Simulation summary

[HSE06] Ti3PbO7 (P2_1/m, #11) (remark: without LO-TO splitting): highest Γ-point phonon frequency = 845 cm⁻¹